Computed values

When C$_{12}$H$_{12}$N$_2$O$_{16}$Yb$_2$ (space group P$\bar{1}$) is calculated with r2SCAN+rVV10, the Yb spin moment magnitude (with SOC) is 0.86 Bohr magnetons.